Computed values

Formula & Symmetry & Case & Theory & Enthalpy of formation [eV per atom] \\
\hline
As₂Mg₄S & #156 & P3m1 order with 25% unlike pairs & PW91 & -0.62 \\